First-principles data

[PBEsol] La2AgCu3 [Fmmm], Pd substituting for Ag, 1 in 6: substitutional energy = -1.03 eV
[PBEsol] Ca₄Sn₃GeN₈ [R-3m], bismuth substitutional on tin, 1-in-6 replacement: substitutional energy = 2.63 eV